GeAs$_2$Te$_4$ (R$\bar{3}$m, no. 166) by HSE06 hybrid DFT -> theoretical bandgap 0.37 eV
HfRuGe (P$\bar{6}$m2, no. 187) by PET-OMAD-S (machine-learned potential) -> atomic volume 16.2 Å³ per atom
Sr3MoO6 (P21/c), at 8 GPa by SevenNet-0 (machine-learned potential) -> atomic volume 14.2 Å³ per atom
Ca$_2$Pb$_3$O$_8$ (C2/m, no. 12) by r2SCAN meta-GGA -> atomic volume 15.4 Å³ per atom
BBr$_3$ (P6$_3$/m, no. 176), at 8 GPa by DFT-LDA -> atomic volume 20.3 Å³ per atom
Zr$_2$CrMnCo$_2$ (Cmcm, no. 63), +3% biaxial strain in the (100) plane, other dimensions held by HSE06 hybrid DFT (remark: doubtful: it relaxed to a cell whose proportions differ from the given one's by over 8%) -> DOS within ~0.4 eV of E$_F$ 0.568 states/eV per atom, spin polarisation of the electronic states near the Fermi level -13.80 %, highest spin moment of any atom 4.019 Bohr magnetons, strain energy 11.74 meV per atom, average in-plane stress (tensile positive) 4.111 GPa
Cu$_2$Al$_3$ (P$\bar{3}$m1, no. 164) by vdW-DF-cx -> DOS within ~0.2 eV of E$_F$ 0.283 states/eV per atom
Pt$_2$Si (P6$_3$/mmc, no. 194) by r2SCAN meta-GGA -> DOS within ~0.2 eV of E$_F$ 0.375 states/eV per atom